NaLaRu2O6 (P4/mmm) by GGA-PBE => magnetic moment per atom 0.12 μB/atom
ordered Sc0.5In0.5N (R-3m) by rev-vdW-DF2 (remark: without LO-TO splitting) => highest-frequency Γ mode without LO–TO splitting 575 cm-1
Rb2LiBiCl6 (P4/mmm) by r2SCAN meta-GGA (remark: doubtful: it includes the strain energy of another functional's geometry) => E_f -1.73 eV per atom
MnFe5Se6 (P-3m1), (0001) biaxial strain, ε = +2.4% by r2SCAN meta-GGA => magnetic moment per atom 1.06 μB/atom